Q: What does AM05 give for the (110) RbNbS3 surface (Cmc2_1, no. 36) (12.2 Å film)?
A: The electron affinity (EA) is 4.06 eV.

Task: estimate the HSEsol+SOC result for the (100) ordered GeS0.5Te0.5 surface (P2_1/m, no. 11) (17.3 Å film).
Answer: electron affinity (EA) 3.50 eV

Q: What does N12-SX give for the (010) surface of Ag2Zn2TeO6 (C2/m) (9.2 Å film)?
A: The electron affinity (EA) is 3.43 eV.

Task: estimate the HSE06 result for the (100) layered perovskite NaLaTiO4 surface (5.6 Å film).
Answer: electron affinity (EA) 1.35 eV

Task: estimate the PBEsol result for the (010) Ba6PtS5 surface (C2/m, no. 12) (6.7 Å film).
Answer: electron affinity (EA) 2.69 eV

Q: What does HSE06 give for the (11-20) RbLi2YCl6 surface (R-3, no. 148) (9.7 Å film)?
A: The electron affinity (EA) is 2.20 eV.

Q: What does rVV10 give for a 2D form of AsP (P2/m, no. 10) (2 layers)?
A: The electron affinity (EA) is 4.41 eV.

Task: estimate the HISS+SOC result for a 2D form of ZrPtSSe3 (remark: doubtful).
Answer: electron affinity (EA) 4.60 eV

Task: estimate the optB88-vdW result for the (010) ScWN3 surface (P2_1/m, no. 11) (5.2 Å film).
Answer: electron affinity (EA) 3.18 eV

Task: estimate the BEEF-vdW result for the (010) BaLaCuS3 surface (P2_1/m, no. 11) (4.1 Å film) (remark: doubtful: the result may have an error that comes from the set-up or the analysis).
Answer: electron affinity (EA) 2.97 eV

Q: What does PBEsol give for the (010) Cs2AgCl7 surface (I4/mmm, no. 139) (7.6 Å film)?
A: The electron affinity (EA) is 5.84 eV.

Task: estimate the HISS result for the (101) BaCaPb surface (P4/nmm, no. 129) (8.9 Å film).
Answer: electron affinity (EA) 3.68 eV

Q: What does HISS give for a 2D form of La2GeI2 (R-3m, no. 166) (2 layers)?
A: The electron affinity (EA) is 4.46 eV.

Task: estimate the HSE06 result for a 2D form of ordered GeSe0.25S0.25Te0.5 (remark: doubtful).
Answer: electron affinity (EA) 3.38 eV

Q: What does HSE06+D3 give for a 2D form of GaGeSe (R-3m, no. 166) (1 layer)?
A: The electron affinity (EA) is 4.00 eV.

Task: estimate the optPBE-vdW result for the (110) surface of Cs2ThH2S4 (P-1) (9.8 Å film).
Answer: electron affinity (EA) 2.31 eV

Task: estimate the PBEsol result for a F_Cl center in a sheet of ZrSe2Cl2 (8.33% F).
Answer: electron affinity (EA) 4.42 eV

Task: estimate the r2SCAN result for the (11-20) ordered In0.5Ga0.5P0.75As0.25 surface (P3m1, no. 156) (4.0 Å film).
Answer: electron affinity (EA) 3.64 eV

Task: estimate the r2SCAN result for the (11-20) ordered Mg0.5Hg0.25Zn0.25S surface (P3m1, no. 156) (9.9 Å film).
Answer: electron affinity (EA) 3.87 eV

Task: estimate the PBEsol result for the (11-20) ordered Mg0.25Cd0.25Zn0.5Te surface (R3m, no. 160) (11.0 Å film).
Answer: electron affinity (EA) 3.63 eV

Task: estimate the HISS result for the (100) Mg2CdS2Se surface (Cmc2_1, no. 36) (18.5 Å film).
Answer: electron affinity (EA) 3.19 eV

Task: estimate the HISS result for the (010) surface of Cu2V2O7 (Fdd2) (5.1 Å film) (remark: not the ground state).
Answer: electron affinity (EA) 5.28 eV

Task: estimate the HSE06 result for the (11-20) ordered Mg0.2Cd0.2Zn0.6Te surface (R3m, no. 160) (8.8 Å film).
Answer: electron affinity (EA) 3.20 eV

Q: What does LDA give for the (100) SrAg2Te2 surface (I4/mmm, no. 139) (8.4 Å film)?
A: The electron affinity (EA) is 3.63 eV.